DFT results

With r2SCAN, we obtain for a Si dangling bond with three C neighbors and an added O atom near the polar 4H-SiC/SiO2 interface in model 3 (0.7 Å into the 4H-SiC from interface 1, the Si face, (0001), of 4H-SiC against SiO2) (remark: one site in one model; one charge is only metastable; a lower structure may be missing; the passivant also bonds to other atoms; the defect moves or rebonds away from this site; the same calculation in HSE06 missed its lab check) a transition level above valence band of 4H-SiC (+1/0) of -0.42 eV.
Calculations on an oxygen vacancy with H added, close to the interface between Al2O3 and 4H-SiC(0001) (0.8 Å into the amorphous Al2O3 from interface 1, the Si face, (0001), of 4H-SiC against Al2O3) with r2SCAN (remark: one site in one model; one charge is only metastable; the glass itself may hold the carrier; the same calculation in HSE06 missed its lab check) yield a transition level above valence band of 4H-SiC (+1/0) of 2.87 eV.